Computed values

Compound & Space group & Functional & Result \\
\hline
Zr$_4$Pd$_2$N & Fd$\bar{3}$m, #227 & DFT-r2SCAN & mean Bader basin volume (Zr) 14.9 Å³; mean Bader basin volume (Pd) 24.7 Å³; mean Bader basin volume (N) 12.7 Å³ \\
SrCaCu(PO$_4$)$_2$ & P$\bar{1}$, #2 & r2SCAN+U & mean Bader basin volume (Sr) 17.1 Å³; mean Bader basin volume (Ca) 11.7 Å³; mean Bader basin volume (Cu) 9.9 Å³; mean Bader basin volume (P) 2.8 Å³; mean Bader basin volume (O) 14.8 Å³ \\
HfTa$_4$Mo & C2/m, #12 & DFT-r2SCAN & mean Bader basin volume (Hf) 15.6 Å³; mean Bader basin volume (Ta) 18.8 Å³; mean Bader basin volume (Mo) 18.7 Å³ \\
Pd$_8$Ge$_2$Te & C2/m, #12 & DFT-r2SCAN & mean Bader basin volume (Pd) 16.3 Å³; mean Bader basin volume (Ge) 12.2 Å³; mean Bader basin volume (Te) 20.2 Å³ \\
WRu$_5$ & Amm2, #38 & DFT-r2SCAN & mean Bader basin volume (W) 13.3 Å³; mean Bader basin volume (Ru) 14.0 Å³ \\
Ba$_2$PdP$_3$ & P2$_1$/c, #14 & r2SCAN+rVV10 & mean Bader basin volume (Ba) 26.2 Å³; mean Bader basin volume (Pd) 22.9 Å³; mean Bader basin volume (P) 24.5 Å³ \\
C$_8$H$_{21}$NO$_3$Se & P$\bar{1}$, #2 & r2SCAN+rVV10 & mean Bader basin volume (C) 8.8 Å³; mean Bader basin volume (H) 5.6 Å³; mean Bader basin volume (O) 17.3 Å³; mean Bader basin volume (N) 7.2 Å³; mean Bader basin volume (Se) 17.7 Å³ \\
BaPtGeSi$_2$ & I4mm, #107 & DFT-r2SCAN & mean Bader basin volume (Ba) 23.5 Å³; mean Bader basin volume (Pt) 25.2 Å³; mean Bader basin volume (Ge) 20.8 Å³; mean Bader basin volume (Si) 16.4 Å³ \\
MnRh2O6 & P42/mnm & r2SCAN+U & mean Bader basin volume (Mn) 6.8 Å³; mean Bader basin volume (Rh) 10.5 Å³; mean Bader basin volume (O) 10.4 Å³ \\
Cs$_3$KAu$_4$ & Pmmm, #47 & DFT-r2SCAN & mean Bader basin volume (Cs) 35.2 Å³; mean Bader basin volume (K) 22.3 Å³; mean Bader basin volume (Au) 42.0 Å³ \\
La$_3$As$_2$O$_7$Cl & P4$_2$/mnm, #136 & DFT-r2SCAN & mean Bader basin volume (La) 18.6 Å³; mean Bader basin volume (As) 20.0 Å³; mean Bader basin volume (O) 14.2 Å³; mean Bader basin volume (Cl) 31.1 Å³ \\
Fr$_2$TiF$_6$ & P$\bar{3}$m1, #164 & r2SCAN+U & mean Bader basin volume (Fr) 37.6 Å³; mean Bader basin volume (Ti) 6.5 Å³; mean Bader basin volume (F) 15.8 Å³ \\
Fe2NiGa & I4/mmm & DFT-r2SCAN & mean Bader basin volume (Fe) 11.4 Å³; mean Bader basin volume (Ni) 12.3 Å³; mean Bader basin volume (Ga) 12.5 Å³ \\
BiInS$_2$ & C2/c, #15 & r2SCAN+rVV10 & mean Bader basin volume (Bi) 33.1 Å³; mean Bader basin volume (In) 14.6 Å³; mean Bader basin volume (S) 26.1 Å³ \\
GeI3Cl & Pmn21 & r2SCAN+rVV10 & mean Bader basin volume (Ge) 15.1 Å³; mean Bader basin volume (I) 51.2 Å³; mean Bader basin volume (Cl) 36.5 Å³ \\
Ba$_2$MgAg$_3$Al$_4$ & P$\bar{4}$m2, #115 & DFT-r2SCAN & mean Bader basin volume (Ba) 27.2 Å³; mean Bader basin volume (Mg) 8.9 Å³; mean Bader basin volume (Ag) 30.9 Å³; mean Bader basin volume (Al) 22.1 Å³ \\
TlCeNiSe$_3$ & P2$_1$/m, #11 & r2SCAN+rVV10 & mean Bader basin volume (Tl) 30.1 Å³; mean Bader basin volume (Ce) 20.2 Å³; mean Bader basin volume (Ni) 13.6 Å³; mean Bader basin volume (Se) 32.8 Å³ \\
SrRh$_4$Sn$_6$ & I$\bar{4}$2m, #121 & DFT-r2SCAN & mean Bader basin volume (Sr) 18.3 Å³; mean Bader basin volume (Rh) 20.3 Å³; mean Bader basin volume (Sn) 23.0 Å³ \\
Hf$_2$Co & Pnma, #62 & DFT-r2SCAN & mean Bader basin volume (Hf) 16.0 Å³; mean Bader basin volume (Co) 21.7 Å³ \\
Ba$_2$P$_7$I & P2$_1$/m, #11 & r2SCAN+rVV10 & mean Bader basin volume (Ba) 27.4 Å³; mean Bader basin volume (P) 24.0 Å³; mean Bader basin volume (I) 42.7 Å³ \\
Rb₂AsBr₅ & I4mm & r2SCAN+rVV10 & mean Bader basin volume (Rb) 29.0 Å³; mean Bader basin volume (As) 18.8 Å³; mean Bader basin volume (Br) 38.3 Å³ \\
In$_8$SnBi$_2$ & Immm, #71 & DFT-r2SCAN & mean Bader basin volume (In) 27.3 Å³; mean Bader basin volume (Sn) 27.7 Å³; mean Bader basin volume (Bi) 34.7 Å³ \\
C$_3$H$_8$CoN$_2$O$_6$ & P2$_1$2$_1$2$_1$, #19 & r2SCAN+U+rVV10 & mean Bader basin volume (N) 13.8 Å³; mean Bader basin volume (H) 4.3 Å³; mean Bader basin volume (Co) 9.2 Å³; mean Bader basin volume (C) 6.4 Å³; mean Bader basin volume (O) 15.7 Å³ \\
LaPtAu & Pmma, #51 & DFT-r2SCAN & mean Bader basin volume (La) 20.4 Å³; mean Bader basin volume (Pt) 23.4 Å³; mean Bader basin volume (Au) 24.5 Å³ \\